Simulation summary

r2SCAN predicts that Pd4Al3 (space group R-3) has an optical reflectivity R at 450 nm of 38 %, an optical reflectivity R at 550 nm of 58 %, an optical reflectivity R at 633 nm of 70 % and an optical reflectivity R at 650 nm of 72 %.

HSE06 predicts that Fe₆OF₁₁ (space group Amm2, no. 38) has a max. abs. magnetic moment per Fe atom (within atomic spheres) of 4.00 μB and a max. abs. magnetic moment per O atom (within atomic spheres) of 0.28 μB.

r2SCAN predicts that orthorhombic Cu₂MnGeSe₄ has an elastic tensor component C44 of 20.8 GPa, an elastic tensor component C55 of 20.4 GPa and an elastic tensor component C66 of 22.1 GPa.

r2SCAN predicts that Sr₃Pt₂Sn₃ (space group C2/m, no. 12) has a cell volume per atom of 28.4 Å^3/atom.

r²SCAN+rVV10 gives SbTeSe₃ (space group P2₁/m, no. 11) a CIE L* of 71, an a* coordinate in CIELAB color space of 5, a yellowness (b*) of -1 and a C* (CIELAB color) of 5.

r2SCAN predicts that CrMn6SnN2 (space group P4/mmm) has a CIE L* of 76, an a* coordinate in CIELAB color space of -1, a yellowness (b*) of 5 and a C* (CIELAB color) of 5.

r2SCAN predicts that Nb₄AuB₂S (space group P6̄m2, no. 187) has a wavelength of the dip in R(λ) of 530 nm and a reflectance at the dip of 42 %.

r2SCAN predicts that CrMnAlC (space group P3̄m1, no. 164) has an absorption cross section per unit volume of a small sphere in water from 400 to 700 nm of 12 μm²/μm³ and an absorption cross section per unit volume of a small sphere in water from 700 to 1350 nm of 4.7 μm²/μm³.

r2SCAN gives TiRuPtAl (space group I4̄m2, no. 119) a bulk modulus K of 223 GPa.

r2SCAN gives Y5Ni2Al3 (space group Cmcm) a principal EFG component V_zz at the Ni site of 6.08 ×10²¹ V/m², a nickel electric field gradient (EFG) asymmetry parameter of 0.16, an absolute value of eQV_zz/h at the nickel nucleus of 23.8 MHz and a highest pure quadrupole resonance frequency of nickel of 12.0 MHz.

r2SCAN gives Ca₃Pb(CO₃)₄ (space group R32, no. 155) a shortest C–O distance of 1.29 Å, a shortest Ca–O distance of 2.31 Å and a shortest Pb–O distance of 2.59 Å.

r²SCAN+rVV10 predicts that Cs₂Sr₃Br₈ (space group C2/m, no. 12) has a shortest Sr–Br distance of 3.01 Å and a shortest Cs–Br distance of 3.53 Å.